Simulation summary

| formula | space group | case | theory | remark | CBM effective mass [m_0] |
|---|---|---|---|---|---|
| Hf4Ti2SiGeO16 | P-4m2 | - | r2SCAN meta-GGA | - | 1.76 |
| Hg2Zn2SSe3 | Pm | - | r2SCAN meta-GGA | - | 0.05 |
| TiSnS4 | P-3m1 | on the lattice of HfSnS4 | rev-vdW-DF2 | doubtful | 0.84 |
| Ca2ScNbO6 | Pmm2 | - | rSCAN | doubtful | 1.06 |